Calculations on MgPtTiZn [F4̄3m] with DFT (LDA) (remark: doubtful: it includes the strain energy of another functional's geometry) yield a heat of formation of -0.6 eV/atom.

Calculations on As₄Bi₂Ga₃In₃ [P3m1] with DFT (LDA) (remark: doubtful: it includes the strain energy of another functional's geometry) yield a heat of formation of -0.1 eV/atom.

With DFT-PBEsol, we obtain for BiCsF₄ [P4/mmm] a heat of formation of -2.6 eV/atom.

With DFT-HSE06, we obtain for AgAlMo₃Nb₃ [Pmm2] (remark: doubtful: it includes the strain energy of another functional's geometry) a heat of formation of 0.1 eV/atom.

With MS-B86bl, we obtain for NbO₄Sb [I4₁/a] a heat of formation of -1.9 eV/atom.

With DFT-r2SCAN, we obtain for AlS₄TlZn [I4̄] a heat of formation of -0.8 eV/atom.

With optPBE-vdW, we obtain for Al₃In₂PdY₃ [P6̄2m] a heat of formation of -0.6 eV/atom.

Calculations on CdMgSeTe₂Zn [C2] with r²SCAN+rVV10 (remark: doubtful: it includes the strain energy of another functional's geometry) yield a heat of formation of -0.8 eV/atom.

With SCAN+rVV10, we obtain for ScTe [P4/nmm] a heat of formation of -1.2 eV/atom.

Calculations on Hf2Zr2Co4ZnCd [C2] with BEEF-vdW yield a heat of formation of -0.2 eV/atom.

With r²SCAN+D3(BJ), we obtain for Cs₄Li₄SeTe₃ [I4mm] (remark: doubtful: it includes the strain energy of another functional's geometry) a heat of formation of -1.3 eV/atom.

Calculations on AgNi2Co3 [P4/mmm] with DFT (LDA) (remark: doubtful: it includes the strain energy of another functional's geometry) yield a heat of formation of 0.3 eV/atom.

With r²SCAN+rVV10, we obtain for In₂Ni₄PSbTi₄ [I4̄] a heat of formation of -0.6 eV/atom.

Calculations on Ca₂PdZn₂ [Immm] with DFT-PBEsol yield a heat of formation of -0.4 eV/atom.

With DFT-HSE06, we obtain for Sr6SnS8 [Fm-3m] (remark: doubtful: it includes the strain energy of another functional's geometry) a heat of formation of -1.9 eV/atom.

With DFT-HSE06, we obtain for Ag₂Al₃Ba [P6/mmm] a heat of formation of -0.3 eV/atom.